DFT results

When Hf4O4TeS3 (space group I4mm) (I4mm ordering, 43% unlike pairs) is calculated with HSE06+D3, the lattice constant a is 4.867 angstrom, the c lattice constant is 16.83 angstrom, the crystal density is 8.347 g/cc and the average distance from each atom to its closest neighbor is 2.344 angstrom.
When Al3GaO4 (space group C2) (-1% biaxial strain in the (001) plane) is calculated with HSE06 hybrid DFT, the lattice constant a is 4.945 angstrom, the lattice parameter b is 8.208 angstrom, the c lattice constant is 5.005 angstrom, the crystal density is 3.540 g/cc, the average distance from each atom to its closest neighbor is 1.885 angstrom and the shortest bond length from Al to its first coordination sphere is 1.846 angstrom.
When Pb2Cd3SeTe4 (space group I4mm) (at 1.5 GPa) is calculated with r2SCAN meta-GGA, the lattice constant a is 4.384 angstrom, the c lattice constant is 30.28 angstrom, the crystal density is 7.652 g/cc, the average distance from each atom to its closest neighbor is 2.941 angstrom, the shortest bond length from Te to its first coordination sphere is 2.851 angstrom and the distance from Te to its farthest first-shell neighbor is 3.213 angstrom.
When WGaF6 (space group F-43m) is calculated with r2SCAN meta-GGA (remark: doubtful), the lattice constant a is 8.342 angstrom.